First-principles data

## intermetallic NbMo3Co3 [P-6m2, No. 187]
HSE06 results
density of states within about 0.4 eV of the Fermi level: 0.601 states/eV per atom
energy of mixing from Mo4Co3 and Nb4Co3 in the P6/mmm structure: -31.59 meV/atom

## BaSrRhGe [R3m]
rev-vdW-DF2 results
density of states within about 0.4 eV of the Fermi level: 0.909 states/eV per atom

## Rh5Sc2B2Si [P4/mbm, No. 127], bismuth substitutional on silicon (Bi_Si), 1-in-4 replacement
PBEsol results
density of states within about 0.4 eV of the Fermi level: 0.266 states/eV per atom

## intermetallic NbPd5Ag2 [I4/mmm, No. 139], gold substitutional on palladium (Au_Pd) (next to 4 Ag, 2 Nb and 6 Pd), 1-in-20 replacement
HSEsol results
density of states within about 0.4 eV of the Fermi level: 0.347 states/eV per atom

## intermetallic TiCo6Al5 [Cmmm, No. 65], neutral aluminum-on-cobalt antisite defect (Al_Co) (next to 7 Al and 1 Ti), supercell of 36 atoms
vdW-DF2 results
density of states within about 0.4 eV of the Fermi level: 0.532 states/eV per atom
spin polarisation near the Fermi level: 17.88 %
net spin moment of the cell: 3.674 μB
largest spin moment on one atom: 0.360 μB

## HfZrMoN3 (hafnium zirconium molybdenum nitride) [P63mc, No. 186], neutral vacancy on the nitrogen sublattice (V_N) (next to 3 Hf and 3 Zr), supercell of 48 atoms
PBEsol results
density of states within about 0.4 eV of the Fermi level: 0.497 states/eV per atom

## TaHf2SSe5, bismuth substitutional on tantalum (Bi_Ta) in a sheet, 1-in-5 replacement
BEEF-vdW results
density of states within about 0.4 eV of the Fermi level: 0.246 states/eV per atom

## intermetallic Pd3Au4Bi [I4/mmm, No. 139], neutral vacancy on the gold sublattice (V_Au), supercell of 32 atoms
HSE06 results
density of states within about 0.4 eV of the Fermi level: 0.342 states/eV per atom

## intermetallic Ti3Ta2NbRu6 [I4/mmm, No. 139], neutral vacancy on the tantalum sublattice (V_Ta), supercell of 24 atoms
HSE06 results
density of states within about 0.4 eV of the Fermi level: 0.250 states/eV per atom

## intermetallic TiPt8 [I4/mmm, No. 139], germanium substitutional on platinum (Ge_Pt) (next to 11 Pt and 1 Ti), 6.25% Ge-doped
PBEsol results
density of states within about 0.4 eV of the Fermi level: 0.695 states/eV per atom

## BaCuMnSe3 (barium copper manganese selenide) [Cmcm, No. 63], neutral manganese-on-copper antisite defect (Mn_Cu), supercell of 36 atoms
r²SCAN results
density of states within about 0.4 eV of the Fermi level: 0.434 states/eV per atom
spin polarisation near the Fermi level: 80.68 %
net spin moment of the cell: 30 μB
largest spin moment on one atom: 4.296 μB

## intermetallic Cu2Al3 [P-3m1, No. 164], beryllium substitutional on copper (Be_Cu), 1-in-12 replacement
BEEF-vdW results
density of states within about 0.4 eV of the Fermi level: 0.278 states/eV per atom

## Pd4Au2Cu5 [C2/m]
LDA results
density of states within about 0.4 eV of the Fermi level: 0.431 states/eV per atom

## WV2IrO8 (tungsten vanadium iridium oxide) [Imm2, No. 44], neutral vacancy on the oxygen sublattice (v_O) (site 2 of 4), supercell of 36 atoms
HSE06 results
density of states within about 0.4 eV of the Fermi level: 0.011 states/eV per atom
net spin moment of the cell: 9 μB
largest spin moment on one atom: 1.528 μB

## intermetallic BaAu4In6 [P-6m2, No. 187], neutral vacancy on the gold sublattice (V_Au) (8-fold site), supercell of 33 atoms
SOGGA results
density of states within about 0.4 eV of the Fermi level: 0.384 states/eV per atom

## Ca2CuZn4Si3 [C222], Sb substituting for Si (4-fold site), 1 in 9
BEEF-vdW results
density of states within about 0.4 eV of the Fermi level: 0.270 states/eV per atom